Calculated properties

low-density amorphous structure of InGaZnO4 at 5.24 grams per cubic centimetre, O atom (bonded to 1 In and 3 Zn; 3.08 Å from the defect) at an O vacancy (charge 0; the missing O was bonded to 1 In, 1 Ga and 1 Zn; nearest metals Ga at 1.4 Å, Zn at 1.8 Å, In at 2.2 Å, Zn at 3.0 Å and In at 3.5 Å) / r2SCAN (remark: such values missed their lab check; a learned potential made the glass) / ¹⁷O C_Q: 2.35 MHz / EFG asymmetry parameter η: 0.70